CdZnSSe [Pmm2], Li incorporated on the Zn sublattice (site 2 of 3), 1 in 6 / DFT-PBEsol / ΔE_sub: 0.28 eV
BaMg4In8 [C2/m], neutral interstitial Mg, 26-atom cell, from the pure elements / r²SCAN+SOC (remark: doubtful: it includes the strain energy of another functional's geometry) / formation enthalpy: 0.89 eV
MnAu8Cu2, thin film exposing the (110) face, about 8 Å thick (on the ordered crystal's own axes), with Pd for the outermost Au / WC (remark: doubtful) / spin polarisation of the electronic states near the Fermi level: -10.48 %
AuNiSb [F-43m], neutral Sb-site vacancy, 24-atom cell, from the pure elements / PET-OMAD-S (machine-learned potential) / formation enthalpy: 2.89 eV
RbSiH3 (rubidium silanide) [P21/m], (110) facet, 14.0 Å film / r²SCAN+D3(BJ) / surface formation energy: 0.23 J m-2
MgZnO2 [P3m1] / DFT-r2SCAN / unit-cell parameter a: 3.261 Å / c-axis lattice parameter: 5.128 Å / volumetric mass density: 4.278 g/cm³ / average nearest-neighbor distance ⟨d_NN⟩: 1.971 Å / mean nearest-neighbour (NN) distance of zinc for a coordination number of 4: 1.980 Å
(10-11)-oriented Co4Pd surface [R-3m], 4.4 Å film / DFT-HSE06 / calculated band gap: 0.00 eV
(11-20)-oriented Sr3SSe2 surface [P-3m1], 10.8 Å film / WC / ionization potential (IP): 4.04 eV
(100)-oriented CrAsTe surface [Pca21], 6.3 Å film / DFT (LDA) / calculated band gap: 0.32 eV
MgTeMoO6 [P21212], nanosheet, 1 layer / HISS+SOC / electron effective mass m*: 0.98 m_0
Ti4Rh5Al [P4/mmm], (110) surface, 8.2 Å film / r²SCAN+SOC / WF: 4.33 eV
Ta3Mo [Fm-3m], neutral Ta-on-Mo antisite, 32-atom cell, Ta-rich / OFR2 / formation enthalpy: -0.01 eV